Crystal & Case & Functional & Remark & C_Q (e²qQ/h) of ¹¹⁵In [MHz] \\
\hline
In2O3 with an amorphous structure & In atom (bonded to 6 O at 2.18 to 2.29 Å), quenched sample no. 5, free of defects & LAK on r2SCAN geometries & such values missed their lab check, which had only other elements; a learned potential made the glass & 171 \\
a-In-Zn-O (cation ratio In:Zn = 5:1) & In atom (bonded to 6 O at 2.13 to 2.30 Å), quenched sample no. 7, free of defects & LAK on r2SCAN geometries & such values missed their lab check, which had only other elements; a learned potential made the glass & 153 \\
a-In-Ga-O (cation ratio In:Ga = 2:1) & In atom (bonded to 6 O at 2.14 to 2.32 Å), quenched sample no. 7, free of defects & LAK on r2SCAN geometries & such values missed their lab check, which had only other elements; a learned potential made the glass; the sign means little, as η is near 1 & 133 \\